Crystal, Symmetry, Case, Theory, Remark, Ionization potential (IP) [eV], measured
Sr2AsCl, R-3m, "(11-20) surface, 8.9 Å film", DFT (LDA), -, 3.3, -
BiY2SbO8(0 1 0) slab, Cmmm, 10.8 Å film, DFT (LDA), -, 6.9, -
VCuRb2S4(0 1 0) slab, Fddd, 16.6 Å film, HSE12s, -, 5.0, -
ReTl2Cl2Br4(1 1 0) slab, C2/m, 11.5 Å film, HISS, not the ground state, 7.2, -
PtRbCsC2(11-20) slab, P3m1, 8.2 Å film, DFT (LDA), -, 2.6, -
TeO3, C2/m, "sheet, 1 layer", optB88-vdW, -, 9.4, -
Gd2S3-type Sc2O3, Pnma, "(100) surface, 11.2 Å film", r2SCAN+rVV10, -, 7.0, -
PdP2S6, C2, "sheet, 1 layer", v2-sregTM, -, 6.3, -
PbI2, P3m1, "sheet, 3 layers", DFT-r2SCAN, -, 6.5, -
PdCs2Sb2(0 1 0) slab, Cmcm, 7.5 Å film, DFT-PBEsol, -, 2.5, -
ferroelectric orthorhombic ZrO2(1 1 0) slab, -, 10.9 Å film, DFT-PBEsol, -, 5.7, -
MoTe2, P-6m2, "sheet, 1 layer", DFT (LDA), -, 5.1, "MoTe2 (P63/mmc): ionisation energy 4.9 eV ((0001) face, photoemission)"